{"formula": "amorphous InGaZnO4 generated with a cooling rate of 3 K/ps", "case": "Zn atom (with a share of the trapped electrons; neighbours O at 1.95, 1.96 and 2.10 Å; nearest metal In at 2.49 Å; 3.08 Å from the defect) at interstitial H (charge -1; as a hydroxyl; nearest metals Ga at 2.3 Å, Zn at 2.5 Å, Zn at 2.6 Å, In at 3.0 Å and Zn at 3.1 Å)", "xc": "r2SCAN", "remark": "a learned potential made the glass; it may ionize in a larger cell; metals trap two of the electrons, and in HSE06 such forms are almost never as stable as charge +1", "defect-induced increase in the s-electron population of the atom's sphere": 0.06}